Compound	Symmetry	System	Theory	Remark	Change in the relaxed work of separation per Se atom (its segregation energy from the crystal to the new surface, negative if it embrittles) [eV]	Relative change in the relaxed work of separation (from the pure crystal's) [%]
Ir (iridium)	Fm-3m, No. 225	(111) cleavage through a layer of substitutional Se on Ir sites, Se areal density 3.91 nm⁻², i.e. 1 per 4 in-plane primitive cells, uncharged cell, interlayer spacing 2.22 Å at the cut	PBEsol on rescaled r2SCAN geometries	the same calculation in r2SCAN missed its lab check	-2.44	-28.9